| Crystal | Space group | System | Functional | Remark | Result |
|---|---|---|---|---|---|
| CdI5Zn2 | C2/m | - | r2SCAN+rVV10 | - | modulus of rigidity (G) 8 GPa; Young modulus 21 GPa |
| Cu2GaS3 | Fdd2 | (111) surface plane | r²SCAN | on the CuS side of (111), with the saddle 0.26 eV below the gas | H2O dissociation barrier starting from the gas-phase molecule at the r2SCAN level 0.00 eV |
| Hf2Si4Ta3 | Pnma | - | r²SCAN | - | volume 16.2 Å³/atom |
| Co45N8Pt15 | P-3m1 | - | r²SCAN | - | net spin moment 1.34 μB/atom |
| La6Rh5 | P-31c | - | r²SCAN | - | formation energy -0.75 eV per atom |
| BeN2W | P63mc | - | r²SCAN | - | modulus of rigidity (G) 195 GPa; Young modulus 482 GPa |
| CuInSc2 | Fm-3m | - | r²SCAN | - | formation energy -0.37 eV per atom |
| Sc3Ni2Zn | Fd-3m | - | r²SCAN | - | modulus of rigidity (G) 36 GPa; Young modulus 97 GPa |
| Hf2N2Te | P-3m1 | (10-12) surface | PBEsol | - | work function Φ 4.63 eV |
| GaO4Sb | P21/c | (010) surface plane | r²SCAN | - | E_surf 1.29 J/m2 |
| FeGe | Immm | - | r²SCAN | - | energy relative to competing phases 48 meV per atom; DOS(EF) 0.43 per eV per atom |
| B2Ge2O8Sr | Pnma | - | r²SCAN | - | formation energy -2.42 eV per atom |
| Ac3AlSe6 | Cmc21 | - | r²SCAN | - | volume 32.2 Å³/atom |
| AgGaMgSe3 | Cm | - | HSE06 | - | theoretical band gap 1.30 eV |
| PtRu3Ti4 | Pmmm | - | r²SCAN | - | density 9.74 g/cm³; energy relative to competing phases 67 meV per atom; cohesive energy per atom 6.23 eV per atom; DOS(EF) 0.81 per eV per atom |
| AuInO2 | R-3m | - | HSE06 | - | theoretical band gap 1.06 eV |
| Cd6Ni17Sn3 | P-3 | - | r²SCAN | - | density 9.39 g/cm³; energy relative to competing phases 109 meV per atom; cohesive energy per atom 3.63 eV per atom; DOS(EF) 0.74 per eV per atom |
| Al3Fe2Ni | P2/m | - | r²SCAN | - | modulus of rigidity (G) 79 GPa; Young modulus 198 GPa |
| CIn2Nb2 | P-3m1 | - | r²SCAN | - | formation energy -0.31 eV per atom |
| NiSbSi4TeZr2 | P4/nmm | - | r²SCAN | - | modulus of rigidity (G) 47 GPa; Young modulus 112 GPa |
| AsBiSc3 | Pnma | - | r2SCAN, harmonic | - | lowest Γ-point optical phonon frequency (r2SCAN, negative if imaginary) 61 cm-1; r2SCAN maximum zone-center phonon frequency without the nonanalytic correction 243 cm-1; r2SCAN frequency of the softest cell-doubling mode (imaginary shown as negative) 40 cm-1; r2SCAN imaginary soft-mode frequency (most negative value, 0 if none) 0 cm-1; maximum phonon frequency (r2SCAN) 245 cm-1; avg. phonon freq. (DFT, r2SCAN) 158 cm-1 |
| majindeite (Mg2Mo3O8) | - | - | r2SCAN+U+rVV10 | - | density 5.45 g/cm³; energy relative to competing phases 70 meV per atom |
| HfMnO3 | R3c | (01-12) surface plane | r²SCAN | may be polar | E_surf 1.50 J/m2 |
| Ni2Ta | I4/mmm | - | r²SCAN | - | density 12.80 g/cm³; cohesive energy per atom 6.07 eV per atom; DOS(EF) 0.392 per eV per atom |